Calculated properties

O<sub>8</sub>Si<sub>3</sub>Zr [Fmm2, orthorhombic] by AM05 => average electron effective mass 1.37 m_e
HfTi3O8 [Immm], +1.5% uniaxial strain along [010], other dimensions held by DFT (PBE) (remark: doubtful) => average electron effective mass 1.08 m_e
AlInO<sub>3</sub> [Cm, monoclinic], -0.8% (010) biaxial strain by DFT (PBEsol) => average electron effective mass 0.26 m_e
MoS<sub>8</sub>W<sub>3</sub> [P-6m2, hexagonal] by GFN1-xTB (tight binding) => average electron effective mass 0.89 m_e
AsBr9Cs3Sb [P3m1, #156], on the lattice of Cs3SbAsI9 by PBE+D3(BJ) => average electron effective mass 0.59 m_e
NbO<sub>5</sub>V [Cm, monoclinic] by PBE+U => average electron effective mass 1.47 m_e
SnGeS4 [P3m1] by DFT (PBE) => average electron effective mass 0.39 m_e
As<sub>2</sub>LiO<sub>7</sub>Sc [C2, monoclinic], [100] axis strained uniaxially by +2.4% by GLLB-SC => average electron effective mass 0.66 m_e
lutetium niobate (LuNbO<sub>4</sub>) [P-4m2, tetragonal], P = 12 GPa by PW91 (remark: doubtful) => average electron effective mass 0.57 m_e
In2Al4NP5 [Cm] by DFT (r2SCAN) => average electron effective mass 0.18 m_e
Sn5Mg3O8 [P4mm] by rev-vdW-DF2 => average electron effective mass 0.60 m_e
Y2Hf2O5Se2 [I4/mmm], at 4 GPa by mBJ => average electron effective mass 0.58 m_e
ZrCl4 [P2/c], -1.5% uniaxial strain along [010] by PBE+D3(BJ) (remark: doubtful) => average electron effective mass 3.15 m_e
Sc2ZnO4 [Fd-3m] by DFT (PBE) => average electron effective mass 0.42 m_e
Al<sub>2</sub>Ga<sub>5</sub>InSe<sub>8</sub> [P3m1, trigonal] by PBE+D3(BJ) => average electron effective mass 0.13 m_e
B<sub>2</sub>HgO<sub>6</sub>Sr<sub>2</sub> [R-3m, rhombohedral], -3% biaxial strain in (0001), no Poisson relaxation by DFT (PBEsol) => average electron effective mass 0.39 m_e